Si replacing Al near the interface of an amorphous Al$_{2}$O$_{3}$ layer on amorphous InGa$_{3}$Zn$_{2}$O$_{8}$, 1.9 Å into the amorphous Al2O3 from interface 2, at a site bonded to 4 O by TASK (remark: one site in one model; shallow levels aren't counted) -> stable charge across the gap of amorphous InGa3Zn2O8 1 e